First-principles data

According to DFT (r2SCAN), ZrN (Fm-3m) (in hydrostatic tension) (remark: past the first instability in r2SCAN) has a shortest Zr-N distance (among the unstrained crystal's neighbours, at the highest stress) of 2.66 Å and a longest Zr-N distance (among the unstrained crystal's neighbours, at the highest stress) of 2.66 Å.